Computed values

Compound; Space group; Method; Formation energy [eV per atom]
Zr4In2N; I4_1/amd; r²SCAN; -0.83
ScInSe3; Cmc21; r²SCAN+rVV10; -1.26
Ni3InSnSe2; R-3m; r²SCAN+rVV10; -0.35
ZrNb2AlC2; P6_3/mmc; r²SCAN; -0.74
Sc3HfN4; Pm-3m; r²SCAN; -2.18
Sc2Zr3N4; C2/m; r²SCAN; -1.83
ordered Mg0.25Hg0.25Zn0.5S; I-42m; HSE06; -0.93
C15 NpIr2; -; r²SCAN; -0.72